[DFT-PBEsol] monoclinic Ga2BAlN3As (Pm, no. 6) (remark: doubtful: the gap is so narrow that the bands may be crossed or inverted): calculated Eg = 0.12 eV
[PET-MAD-S 1.6 (machine-learned potential)] tetragonal Ta2MoZn (P4/mmm, no. 123): lowest zone-center optical phonon frequency (negative if imaginary) = 98.36 1/cm
[PET-OMat-S (machine-learned potential)] rhombohedral Cd4SSe2Te (R3m, no. 160) (remark: without LO-TO splitting): highest-frequency Γ mode without LO–TO splitting = 258 1/cm
[DFT-PBEsol] SrPtTe (I41md), on the lattice of BaPtTe: lowest zone-center optical phonon frequency (negative if imaginary) = 26.45 1/cm
[DFT-PBEsol] triclinic RbAlBrCl5 (P1, no. 1): E_form = -1.40 eV atom⁻¹
[DFT (r2SCAN)] NbAg3 (P4/nmm) (remark: without LO-TO splitting): highest-frequency Γ mode without LO–TO splitting = 211 1/cm
[hybrid DFT (HSE06)] rhombohedral BeCd2ZnTe4 (R3m, no. 160), +2% (0001) biaxial strain: lowest zone-center optical phonon frequency (negative if imaginary) = 28.52 1/cm
[DFT (r2SCAN)] rhombohedral MgIn2TiO6 (R3, no. 146): electron band mass = 0.44 m_e